## orthorhombic lanthanum titanium trioxide (space group #62)
GAM results
N(E) within ~0.4 eV of EF: 0.832 states/eV per atom

## Ti2FePtN (space group #65)
DFT (PBEsol) results
remark: doubtful: it relaxed to a cell whose proportions differ from the given one's by over 8%
N(E) within ~0.4 eV of EF: 0.815 states/eV per atom
spin polarization near EF: -2.69 %
maximum local spin moment: 1.119 μ_B

## Hf2MnIr2NiAl2 (space group #115)
vdW-DF3-opt1 results
N(E) within ~0.4 eV of EF: 0.544 states/eV per atom

## Y4Au3Zn (space group P4/mmm), neutral Au-on-Zn antisite, 32-atom cell
DFT (r2SCAN) results
N(E) within ~0.4 eV of EF: 0.592 states/eV per atom

## MnIr8 (space group I4/mmm)
HSE03 results
N(E) within ~0.4 eV of EF: 0.629 states/eV per atom
spin polarization near EF: 9.72 %
maximum local spin moment: 3.779 μ_B

## Ta3GeN (space group #63), neutral Ta vacancy (17-fold site), simulation box of 30 atoms
DFT (PBEsol) results
N(E) within ~0.4 eV of EF: 0.472 states/eV per atom

## Sr3Ag11 (space group #12)
rMS-RPBEl results
N(E) within ~0.4 eV of EF: 0.334 states/eV per atom

## SrScAs (space group P4/nmm), neutral Sc vacancy, 48-atom cell
hybrid DFT (HSE06) results
N(E) within ~0.4 eV of EF: 0.573 states/eV per atom

## La2Ag3Cu2 (space group #12)
DFT (PBEsol) results
N(E) within ~0.4 eV of EF: 0.609 states/eV per atom

## chromium gallium carbide MAX phase, Ni on the Ga site, sublattice concentration 1/8
HSE12s results
N(E) within ~0.4 eV of EF: 0.309 states/eV per atom

## Pd2In3 (space group #164)
DFT (PBEsol) results
remark: doubtful
N(E) within ~0.4 eV of EF: 0.320 states/eV per atom

## CaCu6Si2 (space group #123), Pb on the Si site, sublattice concentration 1/8
vdW-DF3-opt1 results
N(E) within ~0.4 eV of EF: 0.301 states/eV per atom

## Ti2VCN2 (space group #107)
DFT (LDA) results
N(E) within ~0.4 eV of EF: 0.480 states/eV per atom

## Yb2FeS4 (space group #141), Cu on the Fe site, sublattice concentration 1/4
DFT (PBEsol) results
remark: doubtful: the run may have ended in a false, metastable or unconverged electronic or spin state
N(E) within ~0.4 eV of EF: 2.671 states/eV per atom
spin polarization near EF: 47.57 %
M_tot per cell: 9.264 μ_B

## Pt5Se7STe2 (space group P1), middle pair
vdW-DF2 results
N(E) within ~0.4 eV of EF: 0.286 states/eV per atom

## ZrTa2N (space group #129), O on the N site, sublattice concentration 1/8
OFR2 results
N(E) within ~0.4 eV of EF: 0.711 states/eV per atom

## MoPd6Zn (space group #123), neutral Mo-on-Zn antisite defect, simulation box of 32 atoms
DFT (r2SCAN) results
N(E) within ~0.4 eV of EF: 0.765 states/eV per atom

## LiPd2 (space group #227), neutral Li vacancy, simulation box of 24 atoms
BEEF-vdW results
N(E) within ~0.4 eV of EF: 0.587 states/eV per atom

## MgLa2Y (space group #99)
DFT (PBEsol) results
N(E) within ~0.4 eV of EF: 1.242 states/eV per atom

## AuSn3Sb (space group #14)
MS-B86bl results
N(E) within ~0.4 eV of EF: 0.429 states/eV per atom

## PtPd6Cu (space group #225)
DFT (PBEsol) results
N(E) within ~0.4 eV of EF: 1.377 states/eV per atom

## Y6MnAs2 (space group #157), Zn on the As site, sublattice concentration 1/6
hybrid DFT (HSE06) results
N(E) within ~0.4 eV of EF: 0.425 states/eV per atom
spin polarization near EF: 21.72 %
M_tot per cell: 2.022 μ_B
maximum local spin moment: 3.952 μ_B

## Ta2Si (ditantalum silicide) (space group #140), Ir on the Si site, sublattice concentration 1/8
optB88-vdW results
N(E) within ~0.4 eV of EF: 0.604 states/eV per atom

## Bi3SbSeTe5 (space group #44)
OFR2 results
N(E) within ~0.4 eV of EF: 0.591 states/eV per atom

## TaW7 (space group #200), Hf on the Ta site, sublattice concentration 1/8
optB88-vdW results
remark: doubtful
N(E) within ~0.4 eV of EF: 0.526 states/eV per atom

## TiFe4Zn (space group #216), neutral Fe-on-Zn antisite defect, simulation box of 24 atoms
DFT (r2SCAN) results
remark: doubtful
N(E) within ~0.4 eV of EF: 0.652 states/eV per atom
spin polarization near EF: -39.08 %
M_tot per cell: 34.16 μ_B
maximum local spin moment: 3.076 μ_B

## Hf6MnZn5 (space group #71)
r2SCAN+rVV10 results
N(E) within ~0.4 eV of EF: 0.423 states/eV per atom

## Ta2CSb2 (space group #166), W on the Ta site, sublattice concentration 1/14
DFT (r2SCAN) results
N(E) within ~0.4 eV of EF: 0.419 states/eV per atom

## Cu8Sn3 (space group #12)
r2SCAN+rVV10 results
N(E) within ~0.4 eV of EF: 0.283 states/eV per atom

## YPd7 (space group Fm-3m), neutral Pd vacancy (next to 10 Pd and 2 Y), 32-atom cell
optPBE-vdW results
N(E) within ~0.4 eV of EF: 1.046 states/eV per atom

## UAgCu4 (space group #216), In on the Ag site, 25% In substitution
DFT (r2SCAN) results
remark: not the ground state; doubtful: the cell isn't fully relaxed
N(E) within ~0.4 eV of EF: 0.714 states/eV per atom
spin polarization near EF: 45.14 %
M_tot per cell: 9.078 μ_B
maximum local spin moment: 2.333 μ_B

## Mg10LaPd2 (space group #2), neutral interstitial H, simulation box of 26 atoms
AM05 results
N(E) within ~0.4 eV of EF: 0.481 states/eV per atom